Computed values

Within r2SCAN+rVV10, HfTa5C3O (space group R-3m) is found to have an E_form of -1.1 eV/atom.